DFT (LDA) gives InGa2PAs2 [Imm2] (remark: doubtful: it includes the strain energy of another functional's geometry) a formation energy referenced to the Imm2 phases of Ga3PAs2 and In3PAs2 of 4.480 meV/atom.
DFT (LDA) predicts that In2GaPAs2 [Imm2] (remark: doubtful: it includes the strain energy of another functional's geometry) has a formation energy referenced to the Imm2 phases of Ga3PAs2 and In3PAs2 of 15.50 meV/atom.